formula	space group	case	functional	remark	result
SnGaCo	Ima2, #46	-	DFT (r2SCAN)	-	mean interatomic distance between gallium and its 15 nearest neighbouring atoms 3.014 Å
Ga₂Ba₃	P4/mbm, #127	V_Ba⁰ center (4-fold site), 30 atoms per supercell	DFT (PBEsol)	-	electronic density of states near the Fermi level (within about 0.4 eV) 1.176 states/eV per atom
Co₃La₃Sb	P6₃/m, #176	(0001)-oriented surface, 4.2 Å thick film	hybrid DFT (HSE06)	doubtful	calculated Eg 0.24 eV
Zn₆S₅Se	P31m, #157	(10-10)-oriented surface, 11.4 Å thick film	DFT (LDA)	-	ionisation energy 6.07 eV